DFT results

Formula & Space group & experiment & Functional & E_form [eV per atom] \\
\hline
cubic BaFeO3 & Pm-3m & - & DFT (r2SCAN) & -2.2 \\
tetragonal Cu4F2K2Ni & P4/nmm & - & DFT (r2SCAN) & -1.1 \\
hexagonal KN2O3Ti4 & P-6m2 & - & r2SCAN+rVV10 & -2.4 \\
orthorhombic H3LiO5S & Pna21 & - & DFT (r2SCAN) & -1.5 \\
tetragonal Cu7Se4 & I41 & - & DFT (r2SCAN) & -0.1 \\
triclinic Er6I10Ir & P-1 & - & r2SCAN+rVV10 & -1.4 \\
rhombohedral nickel dinitrate (Ni(NO3)2) & R-3 & Ni(NO3)2 (phase not stated): formation enthalpy -101.5 kcal/mol (298 K) & r2SCAN+U+rVV10 & -0.5 \\
MgGaAlSi10O24 & P1 & - & DFT (PBEsol) & -2.7 \\
Mg3Sc6Zr2Te14Se2 & R3m & - & r2SCAN+rVV10 & -1.3 \\
monoclinic CuGa2Ge4O12 & C2 & - & r2SCAN+U+rVV10 & -1.8 \\
triclinic MgO30Ti12Zn5 & P1 & - & DFT (r2SCAN) & -3.0 \\
AgRh2O4 & R-3m & - & r2SCAN+rVV10 & -0.8 \\
rhombohedral C2UZr & R-3m & - & DFT (r2SCAN) & -0.6 \\
hexagonal Hf9N16Si8 & P-62m & - & DFT (r2SCAN) & -1.4 \\
orthorhombic B3SiTa2 & Cmcm & - & DFT (r2SCAN) & -0.6 \\
tetragonal Ca4S3Se2Sn & P4/nmm & - & DFT (r2SCAN) & -2.0 \\